Calculated properties

bare Ru(0001) versus methylated amorphous SiO2 (a model of SiOCH), with 2.8 Si-CH3 and 1.4 OH per nm², initial uptake of tricarbonyl(trimethylenemethane)ruthenium after the inhibitor 2,2,6,6-tetramethyl-3,5-heptanedione (enol) (100 Pa; a layer with a one-molecule gap in each cell wherever it stays), precursor at 10 Pa
functional: transition-state theory on r2SCAN+rVV10 (no better than guessing on published processes)
remark: this method missed its lab check on sticking probabilities; first steps on ideal surfaces, not a film's selectivity; one patch of a glass that a learned potential made; the limits are for a further step that takes 1 s or no time; the slab may have a lower form; this approach missed its lab check on selectivity; uptake on Ru(0001) is rough; uptake on SiOCH may be too low
lower limit of log10 of the uptake rate on Ru(0001) over that on SiOCH (250 °C): 9.7
lower limit of log10 of the uptake rate on Ru(0001) over that on SiOCH (350 °C): 8.9
upper limit of log10 of the uptake rate on Ru(0001) over that on SiOCH (250 °C): 11.1
upper limit of log10 of the uptake rate on Ru(0001) over that on SiOCH (350 °C): 12.2